Simulation summary

orthorhombic CdMnTe₂ (space group Pmn2₁, #31)
functional: PET-OMat-S (machine-learned potential)
remark: not the ground state; without LO-TO splitting
highest zone-center phonon frequency: 183 cm⁻¹